formula; space group; theory; hyperbolic bandwidth [eV]; chroma C*; CIELAB lightness; a* (redness/greenness); yellowness (b*); minimum ħω_p over polarizations [eV]
yttrium titanium silicide (YTiSi); No. 129; r2SCAN meta-GGA; 0.00; 5; 74; 2; -4; 1.80